DFT results

Task: estimate the r2SCAN-L result for Pd4Ni (I4/mmm) (-1% uniaxial strain along [110]).
Answer: magnetization M 0.42 μ_B/atom

Q: What does PBEsol give for ErSc3In2N6 (#156)?
A: The magnetization M is 0.25 μ_B/atom.